First-principles data

formula	space group	functional	remark	result
B2Se2ClF	Amm2, orthorhombic	MGGAC	doubtful	m_e* 0.72 m₀
fluorite-type PtAl2	Fm-3m	PBEsol	-	highest Gamma-point phonon wavenumber of the calculated cell 323.7 cm⁻¹